DFT (PBEsol) run on GaBAsN (Cm) finished: mean N NN distance = 1.566 Å, mean As NN distance = 2.146 Å